| compound | symmetry | case | theory | remark | result |
|---|---|---|---|---|---|
| non-crystalline SiO2 carrying 4.1 OH per nm² of surface | - | Al atom (bonded to 3 C, and to O of the surface) of intact adsorbed AlMe3, at a coverage of 0.69/nm² | r²SCAN+rVV10 | one small patch, and a learned potential made the glass; the surface is metastable, as it has a lower form; at best metastable, as a reacted form is lower | shortest Al-C bond distance 1.96 angstrom; longest Al–C bond length 2.01 angstrom; Al–O bond length to the surface 1.99 angstrom; height h above the top non-H atom of the adsorbate-free slab 1.8 angstrom |
| GaN:Ca (rock salt, 6.25 cation% Ca, 2.08% of N sites vacant for charge compensation) | - | zero external stress, random alloy modelled by one Ga45Ca3N47 SQS | HSE06 on r²SCAN+rVV10 geometries | not checked against measurements | VBM relative to wurtzite, aligned at the anions 0.15 eV; conduction band minimum relative to that of the wurtzite phase, anion-aligned 0.46 eV |
| layered hexagonal GaN, held flat | - | epitaxially strained to the (0001) plane of the wurtzite phase at +1% biaxial strain | RPA@r²SCAN on r²SCAN+rVV10 geometries | not checked against measurements | relative energy (wurtzite film = 0) 544.1 meV per formula unit |
| NO on the Si-terminated (111) surface of CoSi2 | - | - | detailed balance with unit sticking on r²SCAN+rVV10//rev-vdW-DF2 | the same calculation in rev-vdW-DF2 missed its lab check on binding energies | log10 k_des (s⁻¹) at 200 °C -0.5; log10 k_des (s⁻¹) at 300 °C 2.6; log10 k_des (s⁻¹) at 400 °C 4.7 |
| amorphous ternary oxide containing indium and gallium in a mole ratio of 1 to 1 | - | In atom (bonded to 5 O; to 4 O without the defect; 3.31 Å from the defect) at an O vacancy (charge +2; the missing O was bonded to 3 In and 1 Ga; nearest metals Ga at 2.0 Å, In at 2.3 Å, In at 2.5 Å, In at 2.7 Å and In at 3.3 Å) | DFT-r2SCAN | such values missed their lab check, which had only other elements; a learned potential made the glass | ¹¹⁵In C_Q 259 MHz; asymmetry parameter η of the electric field gradient tensor 0.42 |
| HCO* → CO* + H* on the Al-terminated Al3Ta(110) surface | - | - | harmonic transition-state theory on rev-vdW-DF2 | this method missed its lab check on barriers | log10 of the forward rate constant in s⁻¹ at 200 °C 3.4; log10 of the forward rate constant in s⁻¹ at 300 °C 5.1; log10 of the forward rate constant in s⁻¹ at 400 °C 6.4; log10 of the backward rate constant in site⁻¹ s⁻¹ at 300 °C and unit coverages 6.1 |
| Mo(110)-(2×1)-O (θ = 1/2, 3-fold hollow sites) | - | Al atom (in C4H10AlO; bonded to O and C, and to 2 O of the surface) of reacted AlMe2(OiPr) (split into C4H10AlO (on Mo and O) and CH3 (on Mo)), at a coverage of 0.89/nm² | RPBE ΔSCF on r²SCAN+rVV10 geometries | its lab check passed, but had no case like this; its calibration, in a metal, may not carry over; other products may be lower | Fermi-referenced Al 2p3/2 XPS binding energy calibrated to a single measured peak 74.10 eV |
| zincblende AlN doped with O on 6.25% of anion sites and compensated by vacancies on 2.08% of cation sites | - | no external stress, supercell composition Al47N45O3 | DFT-r2SCAN | not checked against measurements | a-axis lattice parameter 4.367 angstrom |
| tricarbonyl(2,3-dimethylbutadiene)ruthenium adsorbed on hydroxylated monoclinic ZrO2(-111), with 4.5 bridging OH per nm² | - | molecular adsorption, coverage 0.75 nm⁻² | r²SCAN+rVV10 | - | shortest H_ads–Zr_surf bond distance 2.51 angstrom |
| amorphous ternary oxide containing indium and zinc in a mole ratio of 1 to 5 | - | Zn atom (bonded to 5 O; 2.54 Å from the defect) at interstitial H (charge -1; as a hydroxyl; nearest metals Zn at 2.4 Å, Zn at 2.5 Å, Zn at 2.5 Å, Zn at 2.5 Å and Zn at 2.6 Å) | DFT-r2SCAN | not checked against measurements; a learned potential made the glass; it may ionize in a larger cell; metals trap two of the electrons, and in HSE06 such forms are almost never as stable as charge +1; without the cell's charged background, about 0.2 eV higher per unit of positive charge; with the core hole its sign may differ | Zn 1s binding energy shift without final-state effects, relative to the Zn average in the defect-free film -0.02 eV; initial-state Zn 1s core-level binding energy shift relative to the same atom in the defect-free structure -0.16 eV |
| HfO2 | Pca21 | interstitial O, charge -1, spin 1/2, about C1 symmetry, nucleus: Hf with 8 O at 2.05 to 2.32 Å, 4.31 Å from the atom with the most spin | DD-PBE0 on HSE06 geometries | this charge is never the stable one; the electron may be partly the host's own | ∫(ρ↑ − ρ↓) dV over the atom's Voronoi cell 0.018 electrons |
| low-density amorphous InGaZnO4 (4.75 g/cm³) | - | Ga atom (bonded to 4 O; 2.82 Å from the defect) at interstitial H (charge +1; as a hydroxyl; nearest metals In at 2.8 Å, In at 2.8 Å, Ga at 2.8 Å, In at 2.9 Å and Ga at 2.9 Å) | DFT-r2SCAN | not checked against measurements; a learned potential made the glass; without the cell's charged background, about 0.2 eV higher per unit of positive charge; with the core hole its sign may differ | Ga 1s binding energy shift without final-state effects, relative to the Ga average in the defect-free film -0.01 eV; initial-state Ga 1s core-level binding energy shift relative to the same atom in the defect-free structure 0.13 eV |
| Si-I | - | Pt_Si–C_i, charge -1, spin 1/2, about Cs symmetry, nucleus: C with 3 Si at 1.81 to 1.87 Å, part of the defect and with the most spin | DD-PBE0 on HSE06 geometries | - | ¹³C Fermi contact term a 45.7 MHz; anisotropic ¹³C HFC A_aniso (A∥ = A_iso + 2A_aniso) 46.1 MHz; ∫(ρ↑ − ρ↓) dV over the atom's Voronoi cell 0.529 electrons |
| substitutional Ti on the Ru site in amorphous Ru37Ta37N26 | - | unweighted average over sites | DFT-r2SCAN | not checked against measurements; a learned potential made the glass; only 2 sites gave a value | substitutional energy with respect to bulk titanium and bulk ruthenium -0.70 eV |
| appearance of H⁺ from gaseous BH2F under electron impact (co-products: BHF + 2 e⁻) | - | - | ωB97M-V//ωB97X-D3(BJ) | not checked against measurements | thermochemical onset at 0 K 17.94 eV |
| Al/Ni-terminated NiAl(110) with adsorbed HCN | - | - | detailed balance with unit sticking on rev-vdW-DF2 | this method missed its lab check on binding energies | log10 k_des (s⁻¹) at 200 °C 4.2; log10 k_des (s⁻¹) at 300 °C 6.4; log10 k_des (s⁻¹) at 400 °C 7.9 |